Task: estimate the r2SCAN result for Eu2MgH6 (P-3m1).
Answer: G-modulus 43.0 GPa, elastic modulus (E) 101 GPa, lateral contraction ratio ν 0.18, theoretical density 5.44 g/cm3, bulk modulus B 52.0 GPa and universal anisotropic index 0.13